Calculated properties

When V_O with added Se near the a-SiO₂/a-InGaZnO₄ interface (model 2) (distance from interface 1 into the amorphous InGaZnO₄: 0.5 Å) is calculated with HSE (remark: one site in one model; a metastable level; the glass itself may hold the carrier; includes a wider rearrangement of the stack; this method missed its lab check), the transition level above valence band of amorphous InGaZnO4 (+2/+1) is 2.15 eV.

When N_O near the a-Al₂O₃/a-InGaZnO₄ interface (distance from interface 2 into the amorphous InGaZnO₄: 2.7 Å) is calculated with r²SCAN (remark: one site in one model; a metastable level in HSE06; the glass itself may hold the carrier; includes a wider rearrangement of the stack; the same calculation in HSE06 missed its lab check), the transition level above valence band of amorphous InGaZnO4 (+2/+1) is 1.24 eV, the transition level above valence band of amorphous InGaZnO4 (+1/0) is 1.48 eV and the transition level above valence band of amorphous InGaZnO4 (0/-1) is 0.55 eV.